chlorinated rutile TiO2(110), with 2.6 terminal Cl and 2.6 bridging Cl per nm², C atom (bonded to 3 H and O) of intact adsorbed MeOH, surface coverage 0.87 nm⁻² | HSE06 ΔSCF on r²SCAN+rVV10 geometries (remark: not checked against measurements) | core-level C 1s binding-energy shift (relative to C bonded to 3 H and O in gaseous MeOH) 0.17 eV
Ru_2 on unpassivated Ge(100) p(2×2) (buckled-dimer reconstruction), putative global minimum, including any reaction with the surface | rev-vdW-DF2 (remark: the same calculation in r2SCAN+rVV10 missed its lab check; an atom lies within the surface; the lowest form lies wholly beneath the top layer; it reacts with the surface, and a lower structure may well be missing) | binding energy per atom against isolated adatoms (positive if bound) -0.54 eV | energy per atom relative to the bulk metal 0.86 eV
amorphous SiO_x (x = 1.75) in a supercell of composition Si40O70, reaction Si-O + H2 → Si-H + H-O of one molecule with one Si-O bond, single site selected for low ETS, d(Si–O) = 1.65 Å, θ(Si–O–Si) = 135°, attacked Si bonded to 3 O + 1 Si, leaving O to 2 Si | r²SCAN+rVV10 (remark: the glass is a bond-switching model) | zero-point correction to the energy of the molecule beside the bond before it reacts (relative to the free gas and the empty glass) 0.05 eV | zero-point correction to the transition-state energy (relative to the free gas and the empty glass) 0.09 eV | zero-point correction to the reaction energy (from the free gas and the empty glass) 0.25 eV
gas-phase dissociative ionization e⁻ + GaMe2Ph → GaMe2⁺ + Ph + 2 e⁻ | CCSD(T)//ωB97X-D3(BJ) (remark: not checked against measurements) | thermochemical threshold energy at 0 K 9.80 eV
non-crystalline Ga-Zn oxide of metal composition Ga:Zn = 1:2, O atom (bonded to 1 Ga and 2 Zn; 2.66 Å from the defect) at interstitial H (charge -1; as H on metal; nearest metals Ga at 1.6 Å, Zn at 1.7 Å, Zn at 2.8 Å, Ga at 3.1 Å and Zn at 3.4 Å) | DFT-r2SCAN (remark: not checked against measurements; a learned potential made the glass; usually not the lowest form at this charge; includes a lasting rearrangement of the glass; without the cell's charged background, about 0.2 eV higher per unit of positive charge; with the core hole its sign may differ) | initial-state O 1s binding-energy shift (relative to its element's mean in the defect-free film) -0.67 eV | initial-state O 1s binding-energy shift (relative to the same atom without the defect) -0.36 eV
clean W(110), band of the rock of CH3 bonded to C (4 modes per cell) at the reacting site after the step Ru(dmbd)(CO)3 → Ru(dmbd)(CO)2* + CO* (dmbd = 2,3-dimethylbutadiene), cell area 1.1 nm² | r²SCAN+rVV10 (remark: such values missed their lab check in r2SCAN+rVV10; the product may have lower forms) | harmonic wavenumber of the band's lowest mode 1001 cm-1 | harmonic wavenumber of the band's highest mode 1033 cm-1
hydroxylated monoclinic HfO2(-111) surface (terminal OH 2.3 nm⁻², bridging OH 2.3 nm⁻²) after OH-to-Cl substitution of 0.8 nm⁻², recoil ejection of Hf from the surface, kick along the outward normal to the Hf atom, which has 6 Hf-O and 1 Hf-Cl bonds to the surface and lies 1.91 Å below the highest atom, 1.31 nm² cell at 0 K, one trajectory after a recoil of 23.75 eV, the departing fragment being the kicked atoms with any ligands that hung on them, less any that have broken away | r²SCAN molecular dynamics | rise of the departing fragment (at 10.3 fs) 0.51 Å | rise of the departing fragment (at 20.8 fs) 1.00 Å | rise of the departing fragment (at 32.8 fs) 1.51 Å | rise of the departing fragment (at 46.3 fs) 2.00 Å | rise of the departing fragment (at 64.3 fs) 2.53 Å | rise of the departing fragment (at 86.8 fs) 3.00 Å
ordered Hf0.5Zr0.5O2 (No. 7), W_Hf–H_i center, polar orthorhombic phase, Hf and Zr in alternate (001) planes, charge 0, spin 1/2, about C1 symmetry, nucleus: Zr with 7 O at 2.04 to 2.26 Å, 3.49 Å from the atom with the most spin | DFT-HSE06 (remark: not checked against measurements) | quadrupole coupling eQVzz/h of ⁹¹Zr 21.9 MHz | field-gradient asymmetry η 0.78